PBEsol gives Se diffusion within the Σ5 symmetric tilt grain boundary with (210) boundary plane and [001] tilt axis in fcc Ag (remark: the same calculation in r2SCAN missed its lab check) an E(Se_Ag + V_Ag pair) − E(most stable Se state there) of 0.17 eV.